Calculated properties

rev-vdW-DF2 run on an adlayer of Al(CH3) on Al/Ir-terminated IrAl(110), 1.02 nm² cell finished: work function at a coverage of 5.9 per nm² = 4.00 eV, average Bader charge per adsorbate at a coverage of 5.9 nm⁻² = 1.23 e, work function at a coverage of 6.8 per nm² = 3.71 eV, average Bader charge per adsorbate at a coverage of 6.8 nm⁻² = 1.23 e, work function at a coverage of 7.8 per nm² = 3.52 eV, average Bader charge per adsorbate at a coverage of 7.8 nm⁻² = 1.23 e
PBEsol + defect scattering theory run on ZrSi [Cmcm], interstitial Zr, having pushed one Si off its site (remark: not checked against measurements; may not be converged with the cell's size; less reliable, as a host atom has left its site) finished: Δρ_0,avg/c in the dilute limit = 69.9 μΩ cm per at.%